Within r²SCAN, TmCo4B4 in P4_2/nmc (remark: 4f moments left out) is found to have a d(log moment)/d(log volume) of 2.56 and a modulus of hydrostatic compression of 241 GPa.
Within r²SCAN, Ni3Pt in Imm2 is found to have a d(log moment)/d(log volume) of 0.85 and a modulus of hydrostatic compression of 207 GPa.
La3FeC4 in C2/m was studied in r²SCAN, where its d(log moment)/d(log volume) equals 2.32 and its modulus of hydrostatic compression equals 86.3 GPa.
Y4CoRh in C2/c was studied in r²SCAN, where its d(log moment)/d(log volume) equals 1.71 and its modulus of hydrostatic compression equals 56.4 GPa.
Within r²SCAN, FeCo2 in C2/m is found to have a d(log moment)/d(log volume) of 0.41 and a modulus of hydrostatic compression of 199 GPa.
Within r²SCAN, Cu3Au-type Mn3Rh is found to have a d(log moment)/d(log volume) of 0.62 and a modulus of hydrostatic compression of 125 GPa.
Within r²SCAN, D03 triiron silicide is found to have a d(log moment)/d(log volume) of 1.13 and a modulus of hydrostatic compression of 184 GPa.
Within r²SCAN, NbFe2Pt9 in P4/mmm is found to have a d(log moment)/d(log volume) of 0.27 and a modulus of hydrostatic compression of 253 GPa.